Computed values

[HSE06] BN (space group #216), Mg–Mg complex (MgB–MgB), charge -1, spin 1/2, about C2v symmetry, nucleus: B with 4 N at 1.53 to 1.58 Å, 4.05 Å from the atom with the most spin, mean of 2 alike (remark: in a test radical the isotropic part was over 25% off the all-electron value): A(¹¹B) principal value (smallest in magnitude) = -0.15 MHz, ¹¹B principal hyperfine component A2 (intermediate in magnitude) = -3.07 MHz, largest-magnitude principal value of the ¹¹B hyperfine tensor = -3.33 MHz, core contribution to A_iso(¹¹B) = -0.22 MHz